Calculated properties

compound & case & theory & remark & energy change on moving the solute from an interstitial site in bulk Si to the most stable segregation site [eV] \\
\hline
interstitial Cu at the Σ5 (310)[001] symmetric tilt grain boundary in diamond-cubic Si & charge +1, one solute atom per 0.94 nm² & GGA-PBEsol & not checked against measurements; no finite-size charge correction & -0.36 \\